First-principles data

formula & symmetry & case & method & remark & result \\
\hline
gas-phase ion-pair formation e⁻ + SnMe3(CH2tBu) → SnMe2(CH2tBu)⁺ + CH3⁻ + e⁻ & - & - & r²SCAN-D4//ωB97X-D3(BJ) & not checked against measurements & thermochemical reaction threshold ΔE(0 K) 8.90 eV \\
isolated Be⁰–Ru⁰ atom pair & - & state: lowest found, energy reference: free atoms & scalar-relativistic LDA & not checked against measurements & interaction energy at a separation of 0.4 Å 721.1 eV; interaction energy at a separation of 0.45 Å 517.0 eV; interaction energy at a separation of 0.5 Å 379.4 eV; interaction energy at a separation of 0.6 Å 215.8 eV; interaction energy at a separation of 0.7 Å 127.2 eV; interaction energy at a separation of 0.8 Å 74.83 eV \\
aluminum arsenide & F$\bar{4}$3m & intrinsic stacking fault (ISF) on (111), 2% biaxial tensile strain in the plane & HSE06 on r²SCAN geometries & - & change in electron potential energy across the fault in the direction of the cation face 0.069 eV \\
am-InGaZnO$_4$ & - & Ga atom (bonded to 4 O; 3.38 Å from the defect) at an O vacancy holding one H (charge -1; as H on metal; the missing O was bonded to 1 In, 2 Ga and 1 Zn; nearest metals Ga at 2.0 Å, Zn at 2.0 Å, Ga at 2.2 Å, In at 2.4 Å and Zn at 3.3 Å) & r2SCAN & such values missed their lab check; a learned potential made the glass; it may ionize in a larger cell; metals trap two of the electrons, and in HSE06 such forms are almost never as stable as charge +1 & ⁷¹Ga quadrupolar coupling constant C_Q -16.7 MHz; EFG asymmetry parameter η 0.48 \\
amorphous Ga-Zn oxide (Ga:Zn = 1:1) & - & Zn atom (bonded to 5 O; 3.76 Å from the defect) at interstitial H (charge -1; as H on metal; nearest metals Ga at 1.6 Å, Zn at 2.4 Å, Ga at 3.0 Å, Ga at 3.2 Å and Zn at 3.3 Å) & r2SCAN & such values missed their lab check; a learned potential made the glass; usually not the lowest form at this charge & ⁶⁷Zn quadrupolar coupling constant C_Q 25.5 MHz; EFG asymmetry parameter η 0.51 \\
baddeleyite (zirconia) & - & $\mathrm{S_{O}}$, O sublattice position coordinated by 3 Zr atoms, mean separation 2.09 Å, total spin magnetization 0 μB (charge state +4), 1 μB (charge state +3) & r²SCAN + one-dimensional multiphonon theory with HSE06 coupling & it has rearranged away from the named sites; one charge is never the lowest (negative U); one vibration describes it poorly; other routes probably dominate; depends on where the coupling is taken; such values missed their lab check badly, and real capture can be far faster & direct MPE electron capture cross section at room temperature (initial charge +4) 4.2e-16 cm² \\
*MoOCl$_3$ → *MoOCl$_2$ + *Cl over Mo(110) & - & - & harmonic transition-state theory on optB88-vdW//rev-vdW-DF2 & the same calculation in rev-vdW-DF2 missed its lab check on barriers; it probably has a faster way to split & log10 of the forward rate constant in s⁻¹ at 200 °C 10.5; log10 of the forward rate constant in s⁻¹ at 300 °C 10.9; log10 of the forward rate constant in s⁻¹ at 400 °C 11.1; common logarithm of the rate constant of the back reaction in s⁻¹ per site, at 300 °C and unit coverages 7.3; log10 of the reactive sticking probability at 300 °C 0.0 \\
non-crystalline SiO$_2$ with 4.1 surface OH per nm² & - & reaction O-H* + AlCl3 → O-AlCl2* + HCl (first ligand exchange), periodic surface cell, 1.45 nm² & ωB97M-V//r²SCAN+rVV10 & r2SCAN+rVV10 missed its lab check on barriers; a lower path may exist; one patch of a glass that a learned potential made & activation barrier relative to the adsorbed state 0.82 eV; ΔE$_{TS}$ with reactants at infinite separation as reference -1.01 eV; reverse barrier height with respect to the products in their adsorbed state 0.21 eV; overall reaction barrier, maximum energy rise from any state to a subsequent state, including product desorption 0.88 eV \\